{"formula": "PF3 (phosphorus trifluoride)", "sg": "No. 148", "xc": "HSE06+D3", "calculated bandgap [eV]": 6.99}